Calculated properties

crystal & space group & case & functional & remark & result \\
\hline
Ti$_{3}$Pd$_{5}$ & P4/mmm & arsenic at the titanium position (AsTi) (next to 10 Pd and 4 Ti), As doping level: 16.7% & optPBE-vdW & - & density of states within about 0.4 eV of the Fermi level 0.818 states/eV per atom \\
InAg6Al & P4/mmm & - & PET-MAD-S 1.6 (machine-learned potential) & - & volume 17.6 Å³/atom \\
Sc$_{6}$PtCu$_{5}$ & Cmmm & (0 1 0) surface, 6.8 Å thin film & r²SCAN & - & density of states within about 0.2 eV of the Fermi level 0.812 states/eV per atom \\
Sc$_{4}$ZrPd$_{5}$ & P4/mmm & magnesium at the scandium position (MgSc) (site 2 of 2), Mg doping level: 12.5% & HSE & - & density of states within about 0.4 eV of the Fermi level 0.590 states/eV per atom \\
TiV$_{5}$W$_{6}$ & Immm & (0 0 1) surface, 6.5 Å thin film & r2SCAN+SOC & - & work function 4.95 eV \\
GaAl$_{2}$As$_{2}$Sb & Imm2 & - & DFT-LDA & - & theoretical smallest direct gap 0.949 eV \\
CePtIn & P-62m & (10-10) surface, 6.5 Å thin film & GGA-PBEsol & - & mean distance to the nearest neighbour 2.810 Å; distance between the film's outermost nuclei 5.045 Å; shortest distance between two atoms 2.720 Å \\
BaPtAs$_{2}$O$_{8}$ & C2/m & antimony at the arsenic position (SbAs), 1 out of 6 & r²SCAN & doubtful: two programs disagree under PBEsol & substitution energy 0.92 eV \\
TaNb$_{2}$Mo$_{5}$ & I4/mmm & neutral antisite molybdenum on the niobium sublattice (MoNb), 32-site supercell & r2SCAN+D3(BJ)-ATM & - & density of states within about 0.4 eV of the Fermi level 0.523 states/eV per atom \\
Ca$_{2}$Ir$_{2}$Ni & Immm & (1 0 0) surface, 4.3 Å thin film & GGA-PBEsol & - & work function 3.24 eV \\
MnNi$_{5}$Se$_{8}$ & I-4m2 & copper at the nickel position (CuNi) (6-fold site), 1 out of 10 & GGA-PBEsol & - & density of states within about 0.4 eV of the Fermi level 0.632 states/eV per atom; spin polarisation near the Fermi level -8.56 %; net spin moment of the cell 1.488 μB; largest spin moment on one atom 1.706 μB \\
InAuNiSn & P3m1 & neutral nickel vacancy (VNi) (next to 2 Au and 6 Sn), 36-site supercell & HISS & - & density of states within about 0.4 eV of the Fermi level 0.377 states/eV per atom \\